Simulation summary

formula; symmetry; system; method; remark; result
Si(110) with one H on each top Si atom; -; "etch step (*Si)(*SiH)SiI2 + I(g) → (*SiH)SiI3 + *Si• (I• breaking the Si-Si back bond; once the site has reacted with 1 HI), 1.25 nm² cell"; r2SCAN+rVV10; "not checked against measurements; without the halogen atom's spin-orbit coupling"; "adsorption energy of the unreacted molecule (negative = exothermic) -0.58 eV; product energy with respect to the separated reactants -2.36 eV"
monoclinic hafnium dioxide; -; Sr at the Hf position next to H at an interstitial site, charge 0, spin 1/2, about C1 symmetry, nucleus: Sr with 7 O at 2.30 to 2.49 Å and 1 H at 2.75 Å, part of the defect, 2.36 Å from the atom with the most spin; HSE; this charge is never the stable one; "spin density integrated over the atom's Voronoi cell 0.018 electrons; s-orbital spin population in the atom's PAW sphere 0.008 electrons; p contribution to the site's PAW-sphere spin magnetisation 0.010 electrons; d-orbital spin population in the atom's PAW sphere 0.010 electrons; f-electron spin density integrated over the atomic PAW sphere 0.002 electrons"
RhAl; Pm-3m; interstitial I, most stable site, I next to 2 Al and 4 Rh, host Al displaced off the lattice sites, I taken from I2 gas; PBEsol on rescaled r2SCAN geometries; "not checked against measurements; the small cell strains the interstitial, raising its energy"; "solution energy without ZPE correction 11.51 eV; impurity solution energy after r2SCAN zero-point correction 11.54 eV"
amorphous oxide with a metal composition of In:Ga:Zn = 3:1:1; -; "Ga atom (neighbours O at 1.87, 1.96, 2.03 and 2.04 Å; H at 1.58 Å; nearest metal Zn at 2.93 Å; 1.58 Å from the defect) at an O vacancy holding two H (charge +2; as one H on metal and a hydroxyl; the missing O was bonded to 1 In and 2 Ga; nearest metals Ga at 1.9 Å, Ga at 2.2 Å, In at 2.8 Å, In at 3.4 Å and In at 3.5 Å)"; HSE06 ΔSCF on r2SCAN geometries; "not checked against measurements; a learned potential made the glass; without the cell's charged background, about 0.2 eV higher per unit of positive charge"; ΔBE(Ga 2p) relative to the Ga mean in the defect-free film -0.33 eV
amorphous oxide with a metal composition of In:Ga:Zn = 1:1:2; -; metal atom (of those within 4 Å) whose 1s level changes most at interstitial H (charge +1); HSE06 on r2SCAN geometries; "such values missed their lab check; a learned potential made the glass; some sites include a lasting rearrangement of the glass"; "mean absolute ⁶⁷Zn NQCC (C_Q) across 17 sites where that atom is Zn 23.6 MHz; unsigned ⁶⁷Zn QCC (C_Q), min. over 17 Zn sites 12.9 MHz; maximum magnitude of the ⁶⁷Zn quadrupolar coupling constant C_Q over 17 sites where that atom is Zn 50.6 MHz; site-to-site variation in the absolute ⁶⁷Zn quadrupole coupling constant C_Q (1σ, 17 zinc sites) 9.2 MHz; arithmetic mean of the unsigned ⁷¹Ga quadrupole couplings C_Q (eQV_zz/h) at 11 such gallium sites 17.9 MHz; lowest gallium-71 quadrupolar coupling magnitude C_Q across 11 sites where the atom is gallium 7.2 MHz"
α-cristobalite SiO2(101) with 4.9 single silanols per nm²; -; "surface O atom (bonded to Si, and to Ir of the adsorbate; 0.4 Å below the adsorbate-free surface's top heavy atom) beside the adsorbed product of the step O-H* + Ir(MeCp)(chd) → O-Ir(chd)* + MeCpH (chd = 1,3-cyclohexadiene), coverage 0.61 per nm²"; PBEsol ΔSCF on r2SCAN+rVV10 geometries; "its lab check passed, but had no case like this; the product may have lower forms"; "BE(O 1s) relative to E_vac of the surface prior to adsorption (single-line experimental calibration) 536.95 eV; O 1s BE shift from the substrate signal -1.00 eV"
the reaction Pt(CH3)3(Cp)* → Pt(CH3)2(Cp)* + CH3* on Si-terminated PtSi(011) (axes b < a < c) precovered with 3.8 CH3 per nm²; -; 1.58 nm² cell; harmonic transition-state theory on r2SCAN+rVV10//rev-vdW-DF2; "the same calculation in rev-vdW-DF2 missed its lab check on clean surfaces' barriers; the saddle is mainly another motion than the bond's breaking; may be too fast, as any rise to the separated fragments isn't counted"; "200 °C forward rate constant, log10(k/s⁻¹) 3.0; 300 °C forward rate constant, log10(k/s⁻¹) 4.8; 400 °C forward rate constant, log10(k/s⁻¹) 6.1; log10 of the reactive sticking coefficient at 300 °C, neglecting site blocking by the layer 0.0"
α-Al2O3(0001) after hydroxylation, with 5.1 OH/nm² in terminal and 5.1 OH/nm² in bridging positions; -; C atom (bonded to 3 H and C) of intact adsorbed EtOH, coverage 0.73 per nm²; r2SCAN ΔSCF on r2SCAN+rVV10 geometries; "not checked against measurements; a bond of the surface opens"; "ΔEB(C 1s) vs. CH3CH2OH(g) (C atom bonded to 3 H atoms and to C) 0.63 eV; initial-state part of the C 1s shift (relative to C bonded to 3 H and C in gaseous EtOH) 1.72 eV; final-state (screening) part of the C 1s shift (relative to C bonded to 3 H and C in gaseous EtOH) -1.09 eV"
amorphous InGaZnO4 with a surface OH density of 6.9 nm⁻²; -; gain peak (mostly the O-H stretch of OH bonded to Hf and In) in the infrared difference spectrum (after less before, reacting groups only, field normal to the surface, 20 cm-1 line width) of the step O-HfCl3* + H2O → O-HfCl2(OH)* + HCl (earlier: HfCl4 binds at O-H and loses Cl as HCl), 1.2 nm² cell; r2SCAN+rVV10; "not checked against measurements; one small patch, and a learned potential made the glass; other bonds also changed, which the equation doesn't show; the product may have lower forms"; IR intensity gain per cell, expressed as a single line of equal peak height 32 km/mol
a-TiO2; -; reaction Ti-O + H2S → Ti-SH + H-O of one molecule with one Ti-O bond, at one 1.94 Å bond picked as typical, with the attacked Ti bonded to 6 O, and the leaving O to 3 Ti at angles of 113° and 134° to the bond, in the product; r2SCAN+rVV10; "a learned potential made the glass; other bonds change too; the molecule splits at another bond first"; "q_Bader(attacked Ti) 2.24 e; AIM charge on the departing oxygen atom -1.23 e; QTAIM charge of the molecule's S atom -0.44 e; AIM charge on the hydrogen atom being transferred 0.67 e"
amorphous In-Ga oxide (In:Ga = 3:1); -; "Ga atom (bonded to 5 O; 3.61 Å from the defect) at an O vacancy (charge +2; the missing O was bonded to 3 In; nearest metals In at 2.4 Å, In at 2.6 Å, In at 2.8 Å, In at 2.8 Å and Ga at 2.9 Å)"; LAK on r2SCAN geometries; "such values missed their lab check; a learned potential made the glass; the sign means little, as η is near 1"; NQCC C_Q for Ga-71 -20.9 MHz
diamond (carbon); -; Mg at a substitutional site next to a C self-interstitial, charge -1, spin 1/2, about Cs symmetry, nucleus: C with 4 C at 1.50 to 1.56 Å, 2.17 Å from the atom with the most spin, mean of 2 alike; r2SCAN on HSE06 geometries; -; spin density integrated over the atom's Voronoi cell 0.035 electrons
N-decorated O vacancy near the interface of amorphous Al2O3 on amorphous In3GaZn2O8; -; 6.7 Å into the amorphous In3GaZn2O8 from interface 2; r²SCAN; "one site in one model; a metastable level in HSE06; the glass itself may hold the carrier; the defect moves or rebonds away from this site; includes a wider rearrangement of the stack; an unsure charge correction; the same calculation in HSE06 missed its lab check"; Et − Ev (+4/+3), a-In3GaZn2O8 0.94 eV
wz-AlN:Zn,Ti with 16.7% Zn and 16.7% Ti as percentages of all cation sites; -; (0001) film at +3% biaxial strain, one quasi-random Al32Zn8Ti8N48 cell, uniform polarization reversal through the layered hexagonal structure; r2SCAN+rVV10; -; "mean anion–cation relative displacement 1.022 angstrom; effective charge of an anion over its travel -3.10 e"
amorphous Ga-Zn oxide (Ga:Zn = 1:5); -; "O atom (bonded to 1 Ga and 2 Zn; 2.72 Å from the defect) at an O vacancy holding one H (charge -1; as H on metal; the missing O was bonded to 2 Ga and 1 Zn; nearest metals Ga at 1.4 Å, Ga at 1.6 Å, Zn at 1.7 Å, Zn at 3.2 Å and Zn at 3.3 Å)"; r²SCAN; "not checked against measurements; a learned potential made the glass; it may ionize in a larger cell; metals trap two of the electrons, and in HSE06 such forms are almost never as stable as charge +1; without the cell's charged background, about 0.2 eV higher per unit of positive charge; with the core hole its sign may differ"; "O 1s XPS binding energy shift (initial-state approximation) referenced to the mean of all O sites in the defect-free film -0.39 eV; initial-state ΔBE(O 1s) vs. the same atom without the defect -0.18 eV"
m-zirconium oxide; -; Mo at the Zr position, charge -1, spin 3/2, about C1 symmetry, nucleus: Mo with 6 O at 2.03 to 2.25 Å, part of the defect and with the most spin; DD-PBE0 on HSE06 geometries; "transition-metal guests' couplings missed their lab check; the orbital term is left out, and may be large"; "⁹⁵Mo Fermi-contact hyperfine constant 91.8 MHz; molybdenum-95 axial hyperfine coupling b (A∥ = a + 2b) -2.10 MHz"
indium gallium oxide (amorphous, 2 In per 1 Ga); -; "Ga atom (bonded to 4 O; 2.81 Å from the defect) at interstitial H (charge -1; as a hydroxyl; nearest metals In at 2.6 Å, In at 2.8 Å, In at 2.8 Å, In at 2.8 Å and Ga at 2.8 Å)"; r²SCAN; "such values missed their lab check; a learned potential made the glass; metals trap two of the electrons, and in HSE06 such forms are almost never as stable as charge +1; includes a lasting rearrangement of the glass"; "NQCC C_Q for Ga-71 -8.1 MHz; ηQ 0.66"
tetragonal zirconium trialuminide; #139; nitrogen atoms inserted at random interstitial positions, D023 structure, 5.8 per 100 lattice sites; r2SCAN on PBEsol geometries; the interstitials may not be on their most stable site; "approximate percentage of the projected density of states at EF on Zr atoms 70 %; approximate percentage of the projected density of states at EF on Al atoms 24 %; approximate percentage of the projected density of states at EF on N atoms 6 %"
interstitial F in amorphous In-Ga-Zn oxide (In:Ga:Zn = 2:3:1); -; -; HSE; "a learned potential made the glass; not checked against measurements; a lower hop is often missed; one hop doesn't show how mobile it is"; spread (standard deviation) across sites of the lowest one-hop diffusion barrier of F, charge -1 0.38 eV
otherwise bare GaAs(110); -; reaction CH3* + H* → CH4(g) (recombinative desorption) at two top atoms that face each other across a trough (Ga-CH3 and As-H), 1.35 nm² cell; rev-vdW-DF2//r2SCAN+rVV10; r2SCAN+rVV10 missed its lab check on barriers; "activation energy barrier (Ea) 1.06 eV; Ea,rev (from adsorbed products) 1.87 eV"
MoO2Cl2(ads) → MoO2Cl(ads) + Cl(ads) on Mo(110) at a CO precoverage of 7.1 nm⁻²; -; 1.12 nm² cell; RPBE//rev-vdW-DF2; -; "saddle-point energy with respect to the gaseous reactant -1.06 eV; ΔETS relative to the clean surface (gas-phase reference for both) 1.33 eV"
wurtzite AlN containing 8.33 at.% yttrium relative to total cations; -; (0001) film at +3% biaxial strain, one quasi-random Al44Y4N48 cell, uniform polarization reversal through the layered hexagonal structure; GGA-PBEsol; "the same calculation in r2SCAN+rVV10 missed its lab check; real films switch at far lower fields"; "ideal coercive field from the steepest point of the switching energy profile, forward 19.2 MV/cm; backward intrinsic coercive field (maximum-slope estimate from the switching path) 19.2 MV/cm"
the reactant complex of the gas-phase protolysis Hf(N(CH3)2)4 + CH3CH(CH3)OH → Hf(CH3CH(CH3)O)(N(CH3)2)3 + HN(CH3)2; -; singlet; PBE0-D3(BJ)//ωB97X-D3(BJ); not checked against measurements; H_rel (298 K, separated reactants as zero) -46.2 kJ/mol
calcium-doped Hf0.75Zr0.25O2 in the polar Pca2_1 phase, Ca on 6.25% of cation sites with compensating V_O on 3.12% of O sites; -; stress-free, one quasi-random Hf23Zr7Ca2O62 cell; LDA; not checked against measurements; direction-averaged optical permittivity 5.09
tetragonal SrTiO3(001) surface with SrO termination, bare to begin with, plus 2.5 adsorbed HCl per nm²; -; 1.21 nm² cell; r2SCAN+rVV10; -; "mean Bader charge before modification of surface O bonded to 1 H of the added atoms -1.39 e; Q_Bader (mean, after modification) of surface O bonded to 1 added H -1.39 e; mean length of the intact back bonds to Sr, Ti before the modification (surface O bonded to 1 H of the added atoms) 2.476 Å; mean length of the intact back bonds to Sr, Ti after the modification (surface O bonded to 1 H of the added atoms) 2.615 Å"
second transition state of Si-O bond breaking during aqueous etching of SiO2 with HF (modeled by the Si(OH)3-OSi(OH)3 cluster); -; "2 further explicit waters, etchant at 1 mol/L, associative path; at this point: H transfer"; ωB97M-V/SMD//B3LYP-D4; -; "Si-O WBO (bond to leaving group) 0.42; IAO net charge q(Si) of the central atom 1.92 e; partial charge on the leaving oxygen from intrinsic atomic orbital analysis -0.93 e"
clean GaN(10-10) surface; -; ordered monolayer of the phosphonic acid C12H27O3P (R-PO(OH)2 → RPO3H* + H*, R = dodecyl, H* on a surface anion), 2.43 molecules per nm², 2 per cell; optB88-vdW on rev-vdW-DF2 geometries; "this kind of calculation missed its lab check; such changes were mostly too negative; protons moved, so the layer isn't quite the equation's product"; change in work function after coating, taken as the vacuum-level step with band bending neglected 0.62 eV
2H-aluminum nitride; -; Tc at the Al position, net spin 5 μB at charge -1 and 4 μB at charge -2; HISS; such values missed their lab check; "vertical emission energy for radiative electron capture at charge state -1 0.14 eV; vertical excitation energy from the defect level to the CBM, initial charge state -2 1.69 eV; Eem^vert (h⁺ capture, initial q = -2) 4.93 eV; vertical photoionisation energy for hole release from charge state -1 6.48 eV"
formation of Ni(PF3)3* and PF3* from Ni(PF3)4* on the Ni/Si-terminated (111) facet of NiSi already carrying 2.6 Si adatoms per nm²; -; 1.54 nm² cell; optB88-vdW//rev-vdW-DF2; "the same calculation in rev-vdW-DF2 missed its lab check on clean surfaces' barriers; the clean surface was searched harder than the layer; it binds differently on the clean surface"; ΔETS relative to the clean surface (gas-phase reference for both) -0.01 eV
hexagonal molybdenum phosphide; #187; Si at the Mo position, rich limits set by the pure elements or spontaneous vacancies, ignoring other compounds; r²SCAN; not checked against measurements; "defect formation energy of dissolved Si, Mo-rich chemical potentials, bulk Si reference 4.17 eV; defect formation energy of dissolved Si, P-rich chemical potentials, bulk Si reference 2.76 eV"
amorphous oxide with a metal composition of In:Ga:Zn = 2:1:2; -; "O atom (bonded to 1 In, 1 Ga and 1 Zn; 3.73 Å from the defect) at an O vacancy (charge +2; the missing O was bonded to 1 In, 1 Ga and 2 Zn; nearest metals Ga at 2.1 Å, Zn at 2.4 Å, In at 2.6 Å, Zn at 2.8 Å and In at 3.1 Å)"; LAK on r2SCAN geometries; "such values missed their lab check; a learned potential made the glass; includes a lasting rearrangement of the glass; the sign means little, as η is near 1"; electric quadrupole coupling constant C_Q of the O-17 nucleus -4.08 MHz
near-interface B_Si in SiO2/4H-SiC (polar faces); -; 1.5 Å into the 4H-SiC from interface 2, the C face, (000-1), of 4H-SiC against SiO2, at a site bonded to 4 C; HSE; one site in one model; "spin-only total magnetic moment of the supercell, charge state 0 1 Bohr magnetons; minimum bond length at the B atom (B–C bond), charge state 0 1.634 angstrom; IAO charge of the B atom, charge state 0 0.18 e; maximum on-site spin moment from Hirshfeld partitioning, on C, charge state 0 0.46 Bohr magnetons"